DFT results

PbAs2S4 (R-3m) by r2SCAN+rVV10 -> mh* (harmonic average over directions) 0.506 m_0
Al2SSe2 (Imm2) by DFT (r2SCAN) -> mh* (harmonic average over directions) 1.258 m_0, shear modulus (VRH average) 22.19 GPa, polycrystalline Young's modulus (Hill) 54.28 GPa, Hill-averaged Poisson ratio 0.223, isotropic aggregate VP 4.324 km s⁻¹
Lu3AgO6 (P-1, no. 2) by HSE12 (remark: doubtful) -> mh* (harmonic average over directions) 1.267 m_0
LiGaC (F-43m, no. 216) by DFT (r2SCAN) -> mh* (harmonic average over directions) 0.277 m_0
Tl2ZrBr6 (C2/m, no. 12) by DFT (r2SCAN) -> mh* (harmonic average over directions) 1.471 m_0
BaSr2ZrSn2O9 (P3m1, no. 156) by DFT (r2SCAN) (remark: doubtful) -> mh* (harmonic average over directions) 1.185 m_0
HgZn4S2Se3 (R3m) by DFT (LDA) -> mh* (harmonic average over directions) 0.193 m_0
Ca2AlIn3O8 (Pm) by r2SCAN+D4 -> mh* (harmonic average over directions) 2.190 m_0
NiRe2O8 (P-3m1, no. 164) by r2SCAN+rVV10 -> mh* (harmonic average over directions) 3.390 m_0, largest local magnetic moment (spin contribution) 1.707 μ_B
CsLiMgO2 (C2/m, no. 12) by DFT (PBEsol) (remark: doubtful) -> mh* (harmonic average over directions) 2.880 m_0
In2AlGaS4 (Cm, no. 8) by r2SCAN+D3(BJ) -> mh* (harmonic average over directions) 0.507 m_0, highest Γ-point phonon frequency of the simulation cell 476.2 cm⁻¹
CsClBr6 (R-3m, no. 166) by DFT (PBEsol) -> mh* (harmonic average over directions) 2.384 m_0, shear modulus (VRH average) 3.46 GPa, polycrystalline Young's modulus (Hill) 9.30 GPa, Hill-averaged Poisson ratio 0.344, isotropic aggregate VP 1.976 km s⁻¹
GaAl3As3Sb (Amm2) by TASK -> mh* (harmonic average over directions) 0.260 m_0
BiSeI (C2/m) by r2SCAN+D3(BJ) -> mh* (harmonic average over directions) 0.769 m_0
KAlSbH (R3m, no. 160) by vdW-DF3-opt1 -> mh* (harmonic average over directions) 0.264 m_0, shear modulus (VRH average) 16.85 GPa, polycrystalline Young's modulus (Hill) 42.39 GPa, C11 67.51 GPa, C12 24.53 GPa
CsNa5H4F2 (Cmmm) by DFT (r2SCAN) -> mh* (harmonic average over directions) 1.055 m_0, highest Γ-point phonon frequency of the simulation cell 1061 cm⁻¹
Mg4ZnS4Te (I-4) by DFT (PBEsol) (remark: doubtful) -> mh* (harmonic average over directions) 0.672 m_0
BaCaO2 (P63/mmc, no. 194) by N12 -> mh* (harmonic average over directions) 0.883 m_0, shear modulus (VRH average) 47.46 GPa, polycrystalline Young's modulus (Hill) 121.1 GPa, C11 151.2 GPa, C12 65.43 GPa
MgTlBi (F-43m, no. 216) by mBJ (remark: doubtful) -> mh* (harmonic average over directions) 0.150 m_0
LaYV2O8 (I-4m2, no. 119) by DFT (r2SCAN) (remark: doubtful) -> mh* (harmonic average over directions) 4.237 m_0
Cu3ScAl2O6 (C2/m, no. 12) by DFT (PBEsol) (remark: doubtful) -> mh* (harmonic average over directions) 3.434 m_0
Na2InBiI6 (R3, no. 146) by DFT (r2SCAN) -> mh* (harmonic average over directions) 0.454 m_0
Cu2Al2SO3 (Pm, no. 6) by DFT (r2SCAN) (remark: doubtful) -> mh* (harmonic average over directions) 0.742 m_0
Rb2H2S (C2/c) by DFT (r2SCAN) (remark: doubtful) -> mh* (harmonic average over directions) 3.171 m_0
Ga2Si4O11 (P-1, no. 2) by r2SCAN+rVV10 (remark: doubtful) -> mh* (harmonic average over directions) 5.712 m_0
AsGaO2S (P4mm, no. 99) by rVV10 -> mh* (harmonic average over directions) 0.583 m_0
KN3 (R-3m, no. 166) by SCAN+rVV10 -> mh* (harmonic average over directions) 2.158 m_0
SnGe2N4 (Imma, no. 74) by DFT (PBEsol) -> mh* (harmonic average over directions) 0.706 m_0, shear modulus (VRH average) 138.3 GPa, polycrystalline Young's modulus (Hill) 339.0 GPa, Hill-averaged Poisson ratio 0.226, empirical Vickers hardness estimate 20.89 GPa
HfSnSSe3 (P3m1, no. 156) by rev-vdW-DF2 -> mh* (harmonic average over directions) 0.279 m_0, shear modulus (VRH average) 20.93 GPa, polycrystalline Young's modulus (Hill) 51.51 GPa, C11 113.5 GPa, C12 26.02 GPa
Ag4C2S3O3 (Pm, no. 6) by DFT (r2SCAN) -> mh* (harmonic average over directions) 1.049 m_0, highest Γ-point phonon frequency of the simulation cell 1594 cm⁻¹
Cd3SeSTe (C2221) by DFT (LDA) -> mh* (harmonic average over directions) 0.125 m_0, shear modulus (VRH average) 16.22 GPa, polycrystalline Young's modulus (Hill) 44.25 GPa, highest Γ-point phonon frequency of the simulation cell 273.4 cm⁻¹, Hill-averaged Poisson ratio 0.364, isotropic aggregate VP 3.673 km s⁻¹
MgHg2Zn2Te5 (Imm2, no. 44) by MVS -> mh* (harmonic average over directions) 0.373 m_0